DFT results

triclinic SrP₄O₁₁ (#1) by DFT-r2SCAN -> calculated density 2.66 g/cc, formation energy ΔE_cp relative to the most competing phases 36 meV/atom, atomization energy per atom 5.35 eV/atom
orthorhombic SrIBr (strontium bromoiodide) (#62) by DFT-r2SCAN -> bulk modulus 30 GPa
Li8Sb2O9 (P-1) by DFT-r2SCAN -> mean atomic volume 10.0 Å^3/atom
Tl2ZnBr4 (Ibam) by DD-r²SCANH with spin-orbit coupling -> E_g^dir − E_g (DD-r2SCANH) 0.05 eV
orthorhombic RbKAu₂Te₂ (#51) by r²SCAN+rVV10 -> mean atomic volume 34.2 Å^3/atom
triclinic Ca₂Hf₅O₁₂ (#1), spin-restricted by DFT-PBE -> calculated E_g^dir 4.63 eV
hexagonal Tm₆MnBi₂ (#189) by DFT-r2SCAN (remark: 4f moments left out) -> max. atomic moment 3.56 μB, magnetization 0.04 T, abs((N_↑ − N_↓)/(N_↑ + N_↓)) at E_F 21 %, energy of the lowest non-ferromagnetic order relative to the ferromagnetic state 41 meV per magnetic atom
CsGaTe2 (I-4m2) by DFT-r2SCAN -> calculated E_g^dir 0.86 eV
orthorhombic Cs₂Al₅F₁₇ (#65) by r²SCAN+rVV10 -> bulk modulus 83 GPa
rhombohedral Mo₂O₃ (dimolybdenum trioxide) (#167) by a test of r²SCAN+U's magnetic order (no splitting calculated) -> average altermagnetic splitting ⟨ΔE⟩ from HSE06 0.000 eV
RhPdAg2Cd4 (P4mm) by r²SCAN+rVV10 -> enthalpy of formation -0.20 eV/atom
Na3Co2SiO6 (C2/m) by DFT-r2SCAN -> calculated density 4.61 g/cc, atomization energy per atom 4.73 eV/atom